| Formula | Symmetry | Case | experiment | Theory | Remark | Result |
|---|---|---|---|---|---|---|
| Au | Fm-3m | - | bulk modulus 167 GPa | r2SCAN+rVV10 | - | bulk modulus B 165 GPa |
| orthorhombic W3MoSe6Te2 | Pmm2 | - | - | PBE+D3(BJ) | - | ΔHf -0.5 eV per atom |
| monoclinic LaTaO4 | - | +1% uniaxial strain along [010] | - | LDA | doubtful | CBM effective mass 0.93 m0 |
| cubic Na3MnIn2 | Fd-3m | - | - | PBE | - | net magnetization 0.6 Bohr magnetons per atom |
| tetragonal InSc2BN4 | I-4m2 | - | - | PBE | - | density 5.033 g/cm^3; average nearest-neighbor distance 1.861 Å; unit-cell edge length a 4.737 Å; cell parameter along the c axis 7.985 Å; average B-site bond length (6 nearest neighbors) 2.089 Å |
| trigonal WMoS3Te | P3m1 | -1.5% biaxial strain in the (0001) plane | - | PBE+D3(BJ) | - | lattice strain perpendicular to the (0001) planes 0.526 % |
| trigonal Zr10Al6O | P-31m | -1.2% biaxial strain in the (11-20) plane | - | PET-MAD-S 1.6 (machine-learned potential) | - | elastic strain energy 3.156 meV/atom; average of the two in-plane principal stresses (tension taken as positive) -2.090 GPa |
| tetragonal Sr2PbSnO6 | I4/m | - | - | B3LYP | - | computed energy gap 2.1 eV |
| rhombohedral ZnCdSn2O6 | R3 | +1.2% uniaxial strain along [0001] | - | PBE | - | mean lateral strain ε_lat -0.225 % |
| In2Ga3Al3N8 | Pm | -1.5% biaxial strain in the (001) plane, other dimensions held | - | HSE06@PBE | - | computed minimum direct energy gap 2.293 eV |
| hexagonal InNbC2 | P63mc | - | - | MACE-MPA-0+D3(BJ) (machine-learned potential) | - | bulk modulus B 115 GPa |
| cubic Sr2WMoO6 | Fm-3m | - | - | PBEsol | doubtful | bulk modulus B 200 GPa |